Boltzmann equation in r²SCAN+U gives V2SiO4 (space group #227) (temperature: 300, grain: 20) a mean phonon Γ/ω at 300 K (r2SCAN+U BTE) of 0.70 % and a relative contribution of phonon coherences to the lattice thermal conductivity at 300 K (BTE, r2SCAN+U) of 1.65 %.
Boltzmann equation in r²SCAN+U predicts that MoZn3O4 (space group #131) (temperature: 300) has a mean phonon Γ/ω at 300 K (r2SCAN+U BTE) of 0.74 % and a relative contribution of phonon coherences to the lattice thermal conductivity at 300 K (BTE, r2SCAN+U) of 2.22 %.
Boltzmann equation in r²SCAN+U predicts that V4FeMgO12 (space group #15) (temperature: 300) has a mean phonon Γ/ω at 300 K (r2SCAN+U BTE) of 5.69 % and a relative contribution of phonon coherences to the lattice thermal conductivity at 300 K (BTE, r2SCAN+U) of 44.97 %.
Boltzmann equation in r²SCAN+U gives Cr4AlLiO8 (space group #216) (temperature: 300) a mean phonon Γ/ω at 300 K (r2SCAN+U BTE) of 0.36 % and a relative contribution of phonon coherences to the lattice thermal conductivity at 300 K (BTE, r2SCAN+U) of 0.58 %.
Boltzmann equation in r²SCAN+U gives VMgO2 (space group #166) (temperature: 300) a mean phonon Γ/ω at 300 K (r2SCAN+U BTE) of 0.62 % and a relative contribution of phonon coherences to the lattice thermal conductivity at 300 K (BTE, r2SCAN+U) of 0.53 %.
Boltzmann equation in r²SCAN+U predicts that AuFe4Cu3O8 (space group #166) (temperature: 300, grain: 50) has a mean phonon Γ/ω at 300 K (r2SCAN+U BTE) of 1.96 %.
Boltzmann equation in r²SCAN+U predicts that monoclinic silver orthovanadate (temperature: 300) has a mean phonon Γ/ω at 300 K (r2SCAN+U BTE) of 9.65 %.
Boltzmann equation in r²SCAN+U predicts that MoO(OH) (space group Pmn21) (temperature: 300) has a mean phonon Γ/ω at 300 K (r2SCAN+U BTE) of 0.55 % and a relative contribution of phonon coherences to the lattice thermal conductivity at 300 K (BTE, r2SCAN+U) of 0.27 %.